formula, space group, system, theory, remark, result
bare (1̄11) surface of monoclinic HfO₂, -, "ligand transfer O* + CF4 → O-CF3* + F*, which hands F to a top Hf atom (originally bonded to 6 O), 1.31 nm² supercell", ωB97M-V//r2SCAN+rVV10, not checked against measurements; the ligand ends on another atom, "reaction energy (from the separated reactants to the product, at the best site found) -2.74 eV"
the gas-phase dissociation TiOI⁻ → TiO + I⁻, -, -, ωB97M-V//ωB97X-D3(BJ), not checked against measurements, dissociation energy at 0 K 1.89 eV
interstitial N₂ molecule in 1:1:4 amorphous In-Ga-Zn oxide (ratio In:Ga:Zn), -, "averaged over sites bordering voids, Fermi level at the bottom of the conduction band, N₂ gas as reference", hybrid DFT (HSE06), a learned potential made the glass; not checked against measurements; without dispersion, formation energy (charge 0) 1.21 eV
Ga-doped wurtzite Al₀.₇₅Sc₀.₂₅N with Ga on 8.33% of cation sites, -, "(0001) film, in-plane biaxial strain +2%, a single quasi-random Al₃₂Sc₁₂Ga₄N₄₈ configuration", DFT-LDA, not checked against measurements, static permittivity perpendicular to c (at fixed strain) 9.85; static permittivity along c (at fixed strain) 14.16
h-boron nitride, -, "Ga_B defect, μi = μi(pure element) for every species", r2SCAN+rVV10 with HSE06 band edges, not converged with the cell's size; not checked against measurements, formation energy with Fermi level in mid gap 4.44 eV; most stable charge with Fermi level in mid gap 0.00 e
a-WO₃ with 4.1 OH/nm² (W native oxide model), -, "inhibitor layer of acetic acid (bound by AcOH + OH* → C2H3O2* + H2O), surface cell area 1.46 nm²", rev-vdW-DF2//r2SCAN+rVV10, r2SCAN+rVV10 missed its lab check on layers' densities and losses; another form might fill its gaps; one patch of a glass that a learned potential made, reaction energy per added molecule (from 2.7 to 3.4 per nm²) 0.35 eV; reaction energy per added molecule (from 3.4 to 4.1 per nm²) 0.55 eV
gas-phase reaction [BaH2]2 → 2 BaH2, -, -, a collision-limit estimate on PBE0-D3(BJ), not checked against measurements, log10 of an upper bound on the high-pressure rate constant in s⁻¹ (200 °C) -7.1; log10 of an upper bound on the high-pressure rate constant in s⁻¹ (300 °C) -2.6; log10 of an upper bound on the high-pressure rate constant in s⁻¹ (400 °C) 0.5
pristine Rh(111), -, "C atom (in C5H5; bonded to H and 2 C, and to Rh of the surface; one of 5 alike) of the adsorbed product of the step RuCp2 → Ru(C5H5)* + C5H5*, adsorbed at an areal density of 1.01/nm²", r2SCAN ΔSCF on r2SCAN+rVV10 geometries, "its lab check passed, but had no case like this; the product may have lower forms", "core-level C 1s binding energy (from the Fermi level, calibrated to one measured line) 284.21 eV"
single Al adatom at a B-type step on Al(111) with Si in every other edge site, -, -, transition-state theory on r2SCAN+rVV10, "this method missed its lab check on barriers; the added element's arrangement is assumed; only a scale, as the barrier is under 3 kT", rate per path of hopping on the terrace (250 °C) 2.6e+11 s⁻¹; rate per path of hopping on the terrace (400 °C) 4.8e+11 s⁻¹
orthorhombic lutetium monosilicide, #63, V_Lu defect, RPBE + transition-state theory with r2SCAN vibrations, the same calculation in r2SCAN missed its lab check on diffusion in compounds, log10 of the defect's own diffusion coefficient in cm²/s at 300 °C (along a) -20.0
gallium nitride, -, "V_N-O_N complex, ground-state structure at each charge state q", DD-r2SCAN, the pair may not be bound; not checked against measurements, "relaxation volume (charge +2, Fermi level at the valence band top) 0.3 Å³; relaxation volume (charge +2, Fermi level at the conduction band bottom) 12.4 Å³; slope of the formation energy with tensile biaxial strain in the (001) plane (charge +2, Fermi level at the valence band top) -64 meV/%; slope of the formation energy with tensile strain under uniaxial stress along [100] (charge +2, Fermi level at the valence band top, minimum over orientations) -31 meV/%; slope of the formation energy with tensile strain under uniaxial stress along [100] (charge +2, Fermi level at the valence band top, maximum over orientations) -6 meV/%"
aluminum nitride, -, "Zn_Al defect, total magnetic moment 1 μB for q = 0 and 0 μB for q = -1", DFT (r2SCAN), such values missed their lab check, emission width at 0 K (electron capture at charge 0) 0.47 eV